DFT results

formula & space group & system & method & result \\
\hline
Mg$_{2}$SnSiN$_{4}$ & I$\bar{4}$ & - & SevenNet-0 (machine-learned potential) & formation energy -0.77 eV/atom \\
Ba$_{4}$BiSb & I4mm & (100) slab, d$_{slab}$ = 10.7 Å & DFT-PBE & work function 2.17 eV \\